{"compound": "solid molybdenum formation via MoCl4(g) + 2/3 B2H6(g) → Mo(s) + 4/3 BCl3(g) + 2 H2(g)", "method": "ωB97M(2) with measured sublimation enthalpies", "remark": "the same calculation in ωB97M-V missed its lab check", "ΔH_298K for the reaction [eV]": -2.24}
{"compound": "reaction Ru(C6H6)(tmm)(g) + 4 CH3CH(CH3)OH(g) → Ru(s) + 4 CH3C(CH3)O(g) + 5 C2H4(g)", "system": "tmm: trimethylenemethane", "method": "ωB97M-V with measured sublimation enthalpies", "remark": "this method missed its lab check", "ΔH_298K for the reaction [eV]": 1.55}